Ge dangling bond (backed by three Si) with added OH near the interface of SiO2 on relaxed Si0.75Ge0.25(001), 0.6 Å into the Si0.75Ge0.25 from interface 2
functional: TASK
remark: one site in one model; a metastable level in HSE06; a lower structure may be missing; the passivant doesn't stay bonded at the defect; the defect moves or rebonds away from this site; its rebonding leaves an atom further out short of a bond; its depth differs with its charge; the same calculation in HSE06 missed its lab check
Fermi level position above the Si0.75Ge0.25 VBM where the stable charge state changes between -1 and -2: 0.72 eV

interstitial hydrogen close to the interface of a HfO2/SiO2 bilayer on (001)-oriented Si0.75Ge0.25 biaxially strained to the Si lattice constant, 0.6 Å into the Si0.75Ge0.25 from interface 1, the upper (001) face of Si0.75Ge0.25 against SiO2, bonded to 2 Si at charge +1, bonded to 1 Si at charge -1
functional: TASK
remark: one site in one model; its rebonding leaves an atom further out short of a bond; the same calculation in HSE06 missed its lab check
Fermi level position above the Si0.75Ge0.25 VBM where the stable charge state changes between +1 and -1: 0.32 eV

Ti on Si's site near the interface of pseudomorphic Si0.75Ge0.25 on Si(001), 2.1 Å into the Si0.75Ge0.25 from interface 1, at a site bonded to 4 Si
functional: DFT-r2SCAN
remark: one site in one model
Fermi level position above the Si0.75Ge0.25 VBM where the stable charge state changes between 0 and -1: 0.49 eV